HISS gives ZrNb2Te6 (P-31m) (on the lattice of ZrTi2Te6) a density of states within about 0.2 eV of the Fermi energy of 0.554 states/eV per atom.
WC gives AgSc2Au intermetallic (Fm-3m, #225) (lattice fixed to that of MgSc2Au) a density of states within about 0.2 eV of the Fermi energy of 0.827 states/eV per atom and an average Fermi velocity of 3.976 10⁵ m/s.
r2SCAN+rVV10 predicts that ordered AgIn0.5Ga0.5 (P4/mmm, #123) (lattice fixed to that of Mg2InGa) has a density of states within about 0.2 eV of the Fermi energy of 0.378 states/eV per atom.
r2SCAN+rVV10 predicts that L12 Pt3Ti (Pm-3m, #221) has a density of states within about 0.2 eV of the Fermi energy of 0.356 states/eV per atom and an average Fermi velocity of 2.856 10⁵ m/s.
HSE06 hybrid DFT predicts that CrRh intermetallic (Pmma, #51) has a density of states within about 0.2 eV of the Fermi energy of 0.832 states/eV per atom and an average Fermi velocity of 4.348 10⁵ m/s.
HSE03 gives PdNi2AgSn2 intermetallic (Cmmm, #65) a density of states within about 0.2 eV of the Fermi energy of 0.415 states/eV per atom.
DFT (PBEsol) gives RuIr intermetallic (P4/nmm, #129) (lattice fixed to that of RuNi) a density of states within about 0.2 eV of the Fermi energy of 0.732 states/eV per atom, an average Fermi velocity of 7.466 10⁵ m/s, an unscreened plasma energy averaged over polarisation directions of 10.90 eV, a Drude ħω_p (ab-plane component) of 11.32 eV, a Drude ħω_p (c-axis component) of 10.01 eV and an orientation-averaged ρλ product of 3.765 10⁻¹⁶ Ω m².
HSE12 predicts that LaYGaIn intermetallic (F-43m, #216) has a density of states within about 0.2 eV of the Fermi energy of 0.338 states/eV per atom and an average Fermi velocity of 6.721 10⁵ m/s.
r2SCAN meta-GGA predicts that W3MoN4 (Pm) has a density of states within about 0.2 eV of the Fermi energy of 0.663 states/eV per atom.
r2SCAN+SOC predicts that MgZr2Al (I4/mmm) has a density of states within about 0.2 eV of the Fermi energy of 0.899 states/eV per atom and an average Fermi velocity of 3.623 10⁵ m/s.
DFT-LDA gives ordered CdS0.75Se0.25 (I4/mmm, #139) a density of states within about 0.2 eV of the Fermi energy of 0.223 states/eV per atom.
LDA (VWN) gives epsilon-Fe2N-type W2C a density of states within about 0.2 eV of the Fermi energy of 0.578 states/eV per atom.
vdW-DF2 predicts that CrIr3 (Pm-3m) has a density of states within about 0.2 eV of the Fermi energy of 0.858 states/eV per atom, an average Fermi velocity of 5.213 10⁵ m/s, a spin polarization near E_F of 37.83 % and a maximum local spin moment of 2.238 Bohr magnetons.
r2SCAN+SOC gives CaLa2Zn intermetallic (P4/mmm, #123) ((100) in-plane biaxial strain of +1.6%, no out-of-plane cell relaxation) a density of states within about 0.2 eV of the Fermi energy of 1.082 states/eV per atom, an average Fermi velocity of 2.565 10⁵ m/s, a strain energy per atom of 2.989 meV/atom and a mean in-plane stress (negative in compression) of 0.847 GPa.
DFT-LDA predicts that titanium palladium antimonide (TiPd2Sb) (P4/mmm, #123) has a density of states within about 0.2 eV of the Fermi energy of 0.641 states/eV per atom and an average Fermi velocity of 3.074 10⁵ m/s.
DFT (PBEsol) gives PtCu2Al intermetallic (F-43m, #216) a density of states within about 0.2 eV of the Fermi energy of 0.318 states/eV per atom, an average Fermi velocity of 10.09 10⁵ m/s, a stiffness matrix element C11 of 174.7 GPa, a stiffness matrix element C12 of 186.8 GPa, a stiffness matrix element C44 of 97.14 GPa and an unscreened plasma energy averaged over polarisation directions of 8.188 eV.